Simulation summary

With PET-OMat-S (machine-learned potential), we obtain for intermetallic Co2Ag [I4/mmm] a lowest optical phonon at the zone centre (negative if imaginary) of 110.2 cm⁻¹.